Simulation summary

## V3Ca2O8 (No. 12)
r2SCAN+rVV10 results
shear modulus G: 57 GPa
modulus of elasticity: 149 GPa

## sodium hexafluoroarsenate (No. 225)
r2SCAN+rVV10 results
formation energy per atom: -2.59 eV per atom

## Cr8Sc7LaTe8O48 (No. 2)
r2SCAN+U results
shear modulus G: 88 GPa
modulus of elasticity: 226 GPa

## ruthenium dinitride(101) surface (No. 58)
r²SCAN results
remark: on (101), O next to Ru, H to N
r2SCAN energy of H2O fragments coadsorbed on neighboring sites: -0.29 eV

## Mn2YbSb2 (No. 164)
r²SCAN results
shear modulus G: 29 GPa
modulus of elasticity: 72 GPa

## GaRh2Li3 (No. 164)
r²SCAN results
shear modulus G: 36 GPa
modulus of elasticity: 91 GPa

## PbMgTh(114) surface (No. 139)
r²SCAN results
vacuum work function: 3.41 eV

## ZnDyCsTe3 (No. 63)
r²SCAN results
remark: 4f moments left out
magnetic moment: 0.00 μ_B/atom

## GaGeSbO6 (No. 102)
the study of doping limits (r2SCAN, against HSE06's band edges) results
p-type pinning energy relative to the VBM: 1.93 eV
n-type doping limit below the CBM: 0.14 eV

## BaS3 (P-421m), (101) surface
r2SCAN+rVV10 results
E_surf: 0.51 J/m2

## ordered W0.9375Mo0.0625B (No. 5)
r²SCAN results
calculated density: 15.19 g/cc
formation energy with respect to competing phases: 14 meV per atom
cohesive energy (E_coh): 7.38 eV per atom
total DOS at the Fermi energy: 0.38 per eV per atom

## Ag3Pd6Te (No. 11)
r²SCAN results
formation energy of the most stable exchange antisite pair: 0.01 eV